First-principles data

compound & case & theory & remark & In 1s binding energy shift in the initial-state approximation, relative to the In mean in the pristine film [eV] & In 1s binding energy shift without final-state effects, relative to the same atom in the absence of the defect [eV] \\
\hline
amorphous In2O3 & In atom (with a share of the trapped electrons; neighbours O at 2.16, 2.17, 2.18 and 2.26 Å; nearest metal In at 2.92 Å; 2.58 Å from the defect) at interstitial H (charge -1; as a hydroxyl; nearest metals In at 2.6 Å, In at 2.7 Å, In at 2.7 Å, In at 2.7 Å and In at 2.9 Å) & DFT (r2SCAN) & not checked against measurements; a learned potential made the glass; it may ionize in a larger cell; metals trap two of the electrons, and in HSE06 such forms are almost never as stable as charge +1; without the cell's charged background, about 0.2 eV higher per unit of positive charge; with the core hole its sign may differ & 0.47 & 0.52 \\